Compound & Space group & Functional & Result \\
\hline
AgZnGaSe3 & Cm & Boltzmann equation in r2SCAN+rVV10 & off-diagonal share of the lattice thermal conductivity at 300 K from r2SCAN Boltzmann transport 5.53 %; anisotropy factor κ$_{lat}$(max)/κ$_{lat}$(min) at T = 300 K from the BTE with the r2SCAN meta-GGA 1.47; κ$_{lat}$ along the lowest-conductivity axis (T = 300 K, BTE, r²SCAN) 1.60 W m⁻¹ K⁻¹; average relative linewidth ⟨Γ/ω⟩ at 300 K from the r2SCAN phonon Boltzmann equation 3.37 %; Tr(κ$_{L}$)/3 at 300 K from DFT (r2SCAN) and the Boltzmann transport equation 1.88 W m⁻¹ K⁻¹; average κ$_{lat}$ (r2SCAN+vdW, 300 K, grain size 20 nm) 0.898 W m⁻¹ K⁻¹ \\
Na$_{2}$PtC$_{2}$ & #164 & Boltzmann equation in r2SCAN+rVV10 & off-diagonal share of the lattice thermal conductivity at 300 K from r2SCAN Boltzmann transport 2.73 %; anisotropy factor κ$_{lat}$(max)/κ$_{lat}$(min) at T = 300 K from the BTE with the r2SCAN meta-GGA 9.78; κ$_{lat}$ along the lowest-conductivity axis (T = 300 K, BTE, r²SCAN) 2.33 W m⁻¹ K⁻¹; average relative linewidth ⟨Γ/ω⟩ at 300 K from the r2SCAN phonon Boltzmann equation 2.88 %; Tr(κ$_{L}$)/3 at 300 K from DFT (r2SCAN) and the Boltzmann transport equation 9.15 W m⁻¹ K⁻¹ \\
monazite-type PrVO$_{4}$ & - & Boltzmann equation in r2SCAN & off-diagonal share of the lattice thermal conductivity at 300 K from r2SCAN Boltzmann transport 17.66 %; anisotropy factor κ$_{lat}$(max)/κ$_{lat}$(min) at T = 300 K from the BTE with the r2SCAN meta-GGA 1.29; κ$_{lat}$ along the lowest-conductivity axis (T = 300 K, BTE, r²SCAN) 2.09 W m⁻¹ K⁻¹; average relative linewidth ⟨Γ/ω⟩ at 300 K from the r2SCAN phonon Boltzmann equation 2.97 %; directionally averaged lattice contribution to the thermal conductivity at 300 K (DFT, r2SCAN) 2.39 W m⁻¹ K⁻¹ \\
InSbO$_{4}$ & #14 & Boltzmann equation in r2SCAN & off-diagonal share of the lattice thermal conductivity at 300 K from r2SCAN Boltzmann transport 1.11 %; anisotropy factor κ$_{lat}$(max)/κ$_{lat}$(min) at T = 300 K from the BTE with the r2SCAN meta-GGA 1.37; κ$_{lat}$ along the lowest-conductivity axis (T = 300 K, BTE, r²SCAN) 18.99 W m⁻¹ K⁻¹; average relative linewidth ⟨Γ/ω⟩ at 300 K from the r2SCAN phonon Boltzmann equation 0.93 %; directionally averaged lattice contribution to the thermal conductivity at 300 K (DFT, r2SCAN) 21.4 W m⁻¹ K⁻¹ \\
BeGeAs2 & I-42d & Boltzmann equation in r2SCAN+rVV10 & off-diagonal share of the lattice thermal conductivity at 300 K from r2SCAN Boltzmann transport 0.29 %; anisotropy factor κ$_{lat}$(max)/κ$_{lat}$(min) at T = 300 K from the BTE with the r2SCAN meta-GGA 1.04; κ$_{lat}$ along the lowest-conductivity axis (T = 300 K, BTE, r²SCAN) 45.84 W m⁻¹ K⁻¹; average relative linewidth ⟨Γ/ω⟩ at 300 K from the r2SCAN phonon Boltzmann equation 0.25 %; average κ$_{lat}$ (r2SCAN+vdW, 300 K) 47.1 W m⁻¹ K⁻¹ \\
Ce$_{3}$VO$_{6}$ & #148 & Boltzmann equation in r2SCAN & off-diagonal share of the lattice thermal conductivity at 300 K from r2SCAN Boltzmann transport 5.68 %; average relative linewidth ⟨Γ/ω⟩ at 300 K from the r2SCAN phonon Boltzmann equation 1.69 % \\
RbInO$_{2}$ & #166 & Boltzmann equation in r2SCAN & off-diagonal share of the lattice thermal conductivity at 300 K from r2SCAN Boltzmann transport 2.09 %; anisotropy factor κ$_{lat}$(max)/κ$_{lat}$(min) at T = 300 K from the BTE with the r2SCAN meta-GGA 1.60; smallest principal value of the lattice thermal conductivity tensor at 300 K calculated with the r²SCAN functional 5.77 W m⁻¹ K⁻¹; average relative linewidth ⟨Γ/ω⟩ at 300 K from the r2SCAN phonon Boltzmann equation 2.19 %; Tr(κ$_{L}$)/3 at 300 K from DFT (r2SCAN) and the Boltzmann transport equation 8.09 W m⁻¹ K⁻¹ \\
stannite-type Cu$_{2}$ZnSiS$_{4}$ & - & Boltzmann equation in r2SCAN & off-diagonal share of the lattice thermal conductivity at 300 K from r2SCAN Boltzmann transport 2.11 %; anisotropy factor κ$_{lat}$(max)/κ$_{lat}$(min) at T = 300 K from the BTE with the r2SCAN meta-GGA 1.03; κ$_{lat}$ along the lowest-conductivity axis (T = 300 K, BTE, r²SCAN) 7.61 W m⁻¹ K⁻¹; mean relative phonon linewidth at 300 K (r2SCAN) 2.3 %; Tr(κ$_{L}$)/3 at 300 K from DFT (r2SCAN) and the Boltzmann transport equation 7.75 W m⁻¹ K⁻¹ \\